According to r2SCAN with HSE06 band edges, Tm on Pd's site in Li2PdO2 (Immm) (in the growth that favours it most) (remark: further charges may be stable) has an E<sub>f</sub>(q = +1, E<sub>F</sub> = E<sub>VBM</sub>) of 0.47 eV.
At the DFT-r2SCAN level, Ba<sub>2</sub>Au<sub>5</sub>Ge<sub>2</sub> (P4/mmm) shows a luminous transmittance of a 10 nm thick film of 42 %.
According to r2SCAN+rVV10, CaBiAuSe3 (P21/m) has an EFG V<sub>zz</sub> (Au) of 32.1 ×10²¹ V/m², an EFG asymmetry (Au) of 0.25, a magnitude of the Au quadrupole coupling constant of 424 MHz and a highest Au NQR frequency of 214 MHz.
At the r2SCAN+rVV10 level, the GeTe(100) [Fm-3m]/SiC<sub>2</sub>N<sub>4</sub>(100) [Pn-3m] interface shows an interfacial work of separation of 0.15 J m-2, a shortest distance across the interface of 3.37 Å and an interfacial dipole energy of 0.19 eV.
According to DFT-r2SCAN, Ca<sub>3</sub>AuGa<sub>3</sub>Ge<sub>2</sub> (P-62m) has a magnitude of the Au quadrupole coupling constant of 33.0 MHz and a highest Au NQR frequency of 16.5 MHz.
According to r2SCAN+rVV10, LiPb2CeSe4 (P2/m, no. 10) has a Se 4p PDOS per atom integrated over occupied states of 4.7 and an occupied Se 4p band center relative to the valence band maximum of -2.75 eV.
At the DFT-r2SCAN level, Ni<sub>3</sub>AuZn<sub>2</sub> (P4/mmm) shows an EFG V<sub>zz</sub> (Au) of 2.18 ×10²¹ V/m², an EFG asymmetry (Au) of 0.00, a magnitude of the Au quadrupole coupling constant of 28.8 MHz and a highest Au NQR frequency of 14.4 MHz.
According to DFT-r2SCAN, W<sub>2</sub>Co (I4/mcm) (remark: The state that began with all its spins parallel has lost its moments, and lies 2.5 meV per spin above this order in r2SCAN, which is far less than parallel spins do in the model. So its spins don't follow the model, and none of these values can be relied on) has an antiferromagnetic-to-paramagnetic transition temperature of 116 K, a molecular-field ordering temperature of 178 K, a T<sub>CW</sub> of -54 K and a slowest magnon speed of 32 km/s.
At the r2SCAN with HSE06 band edges level, Fe on Nd's site in PbFCl-type NdOCl (in the growth that favours it most) shows a midgap formation energy of 0.74 eV.
According to r2SCAN+U, MnInVF<sub>6</sub> (C2) has a u<sub>rms</sub>(V) along a at 298 K of 0.120 Å, an rms displacement u<sub>rms</sub> of V along [010] at T = 298 K of 0.121 Å, an rms thermal displacement of V atoms parallel to c at 298 K of 0.163 Å, a u<sub>rms</sub>(F) along a at 298 K of 0.174 Å, an rms displacement u<sub>rms</sub> of F along [010] at T = 298 K of 0.169 Å and an rms thermal displacement of F atoms parallel to c at 298 K of 0.198 Å.
At the r2SCAN with spin–orbit coupling level, ScCoIr<sub>2</sub>B (P4/mmm) shows an Ir orbital magnetic moment (spin quantization axis along c) of 0.007 Bohr magnetons, a m<sub>orb</sub>(Sc) for M ∥ a of -0.009 Bohr magnetons, a m<sub>orb</sub>(Co) for M ∥ a of 0.001 Bohr magnetons and a m<sub>orb</sub>(Ir) for M ∥ a of 0.016 Bohr magnetons.
At the GW (G₀W₀@r2SCAN) level, BiCuO2 (C2/m) shows a calculated band gap E<sub>g</sub> of 2.1 eV.
At the r2SCAN with HSE06 band edges level, the point defect Nb<sub>Ti</sub> in TiGeO<sub>4</sub> (Cmmm) (remark: further charges may be stable) shows a trap level E<sub>t</sub> − E<sub>v</sub> (+1/0) of 2.73 eV and a trap depth E<sub>c</sub> − E<sub>t</sub> (+1/0) of 0.16 eV.
At the r2SCAN with spin–orbit coupling level, Fe3Co (R-3m) shows a Fe orbital magnetic moment (spin quantization axis along c) of 0.049 Bohr magnetons and a m<sub>orb</sub>(Fe) for M ∥ a of 0.050 Bohr magnetons.
At the DFT-r2SCAN level, Cr<sub>2</sub>MnAl (F-43m) shows a d<sub>NN</sub>(Cr–Al) of 2.64 Å and a d<sub>NN</sub>(Cr–Mn) of 2.64 Å.
At the DFT-r2SCAN level, ZrFe<sub>4</sub>Ge<sub>6</sub> (I-42m) (remark: The state that began with all its spins parallel has lost its moments, and lies 16 meV per spin above this order in r2SCAN, which is far less than parallel spins do in the model. So its spins don't follow the model, and none of these values can be relied on) shows a mean spins by Hirshfeld partitioning (Fe) of 1.05 μB.
At the HSE06 with spin–orbit coupling level, hole carriers in BaSr<sub>2</sub>Bi<sub>2</sub> (P-3m1) shows a (S²σ/τ)_max at room temperature subject to abs(S) ≥ 100 μV/K of 4.9 ×10¹⁰ W/(m K² s).
According to r2SCAN+rVV10, Cs<sub>4</sub>Au<sub>2</sub>HI (Cmcm) has an EFG V<sub>zz</sub> (Au) of 3.44 ×10²¹ V/m², an EFG asymmetry (Au) of 0.38, a magnitude of the Au quadrupole coupling constant of 45.5 MHz, a highest Au NQR frequency of 23.3 MHz and an EFG asymmetry (H) of 0.00.
According to HSE06 with spin–orbit coupling, LaMg<sub>3</sub>As<sub>3</sub> (P6<sub>3</sub>/mmc) has an intrinsic electrical conductivity in the c direction divided by the relaxation time at 600 K of 6.7e-05 ×10¹⁸ per Ω m s and an intrinsic electrical conductivity in the c direction divided by the relaxation time at 900 K of 0.0042 ×10¹⁸ per Ω m s.
At the DFT-HSE06 level, the point defect Zr<sub>i</sub> in Zr(PO<sub>4</sub>)F (C2/c) (remark: further charges may be stable) shows a trap depth E<sub>c</sub> − E<sub>t</sub> (+1/0) of 0.61 eV.
At the DFT-r2SCAN level, Tb<sub>4</sub>N<sub>2</sub>Se<sub>3</sub> (C2/m) shows a polaronic electron mass of 1.2 m0.
At the DFT-r2SCAN level, Sr<sub>2</sub>CoN (P4/mmm) shows an antiferromagnetic-to-paramagnetic transition temperature of 245 K, a molecular-field ordering temperature of 733 K, a magnon bandwidth of 409 meV and a maximum magnon velocity of 230 km/s.
According to r2SCAN shifted to the HSE06 gap, Cs<sub>2</sub>Hg<sub>2</sub>F<sub>7</sub> (P-1) has an absorption coefficient at 589 nm from direct transitions of 14 per μm.
At the DFT-HSE06 level, the point defect Ag<sub>La</sub> in glassy La–O (40 at.% La and 60 at.% O) (avg. over sites) (remark: this method failed its lab check; a learned potential made the glass) shows a trap level E<sub>t</sub> − E<sub>v</sub> (-1/-2) of 1.52 eV and a trap depth E<sub>c</sub> − E<sub>t</sub> (-1/-2) of 3.25 eV.
According to r2SCAN+rVV10 shifted to the HSE06 gap, PtS<sub>2</sub> (platinum disulfide) (R-3m) has an absorption coefficient at 589 nm from direct transitions of 7.1 per μm.
At the DFT-HSE06 level, P on C's site next to P on C's site in C (Fd-3m) (remark: P_C–P_C(-1) is lower with its parts further apart) shows a pair binding energy for Fermi energy at the conduction band edge (energy released on pairing) of 0.32 eV.
At the r2SCAN with spin–orbit coupling level, YFe<sub>2</sub>Ge<sub>2</sub> (I4/mmm) shows a Fe orbital magnetic moment (spin quantization axis along c) of 0.068 Bohr magnetons and a m<sub>orb</sub>(Fe) for M ∥ a of 0.070 Bohr magnetons.
According to HSE06 with spin–orbit coupling, LaTeF (P6<sub>3</sub>/mmc) has a S<sub>undoped</sub>(600 K) of -393 uV/K.
At the r2SCAN with HSE06 band edges level, the point defect Mg<sub>Sc</sub> in monoclinic wolframite scandium niobate (under the most favorable growth conditions for the defect) (remark: further charges may be stable) shows an E<sub>f</sub>(q = +2, E<sub>F</sub> = E<sub>VBM</sub>) of 0.43 eV.
At the r2SCAN with spin–orbit coupling level, LaYCu<sub>2</sub>O<sub>2</sub>Te<sub>2</sub> (P4mm) shows an undoped conductivity σ divided by scattering time τ at 600 K of 1.8e-05 ×10¹⁸ per Ω m s.
At the r2SCAN+rVV10 level, BaAu<sub>2</sub>SnS<sub>4</sub> (C222<sub>1</sub>) shows a magnitude of the Au quadrupole coupling constant of 620 MHz and a highest Au NQR frequency of 311 MHz.
According to DFT-r2SCAN, the 197Au Mössbauer parameters of NiCu<sub>4</sub>Au (C2/m) has an Au quadrupole splitting of -1.10 mm/s, an EFG V<sub>zz</sub> (Au) of -9.84 ×10²¹ V/m² and an EFG asymmetry (Au) of 0.58.